1. ScZrRu3Ni3 intermetallic in No. 115, P = 7.5 GPa: LDA calculated bandgap energy 0.0 eV
2. Al3As2Sb in P3m1: LDA formation enthalpy -0.4 eV atom⁻¹
3. Au5Cu3Sn8 intermetallic in No. 10: PBEsol lattice constant a 7.460 angstrom, length of lattice vector b 4.214 angstrom, c lattice constant 10.63 angstrom, density 10.56 g cm⁻³, mean nearest-neighbour (NN) spacing 2.684 angstrom, conventional unit-cell parameter β 90.25 deg
4. GeTi3O8 in Pmmm, on the lattice of GeSn3O8: PW91 directionally averaged hole effective mass (harmonic mean) 2.026 m₀